DFT results

Crystal & Space group & System & Theory & κ-weighted median phonon group velocity for transport along the most conductive direction [km s⁻¹] & Median lifetime of heat-carrying phonons along the direction of highest thermal conductivity [ps] \\
\hline
Mo$_{3}$S$_{4}$Se$_{2}$Te$_{2}$W & No. 156 & at 300 K & r2SCAN+rVV10 & 2.4 & 39 \\
LiBiPd2O4 & P4/nmm & at 600 K & DFT-r2SCAN & 1.5 & 17 \\
Hf$_{3}$Te$_{2}$ & No. 139 & at 300 K & r2SCAN+rVV10 & 1.7 & 16 \\
Ni$_{2}$O$_{4}$Sr & No. 11 & at 300 K & r2SCAN+U & 2.4 & 3.7 \\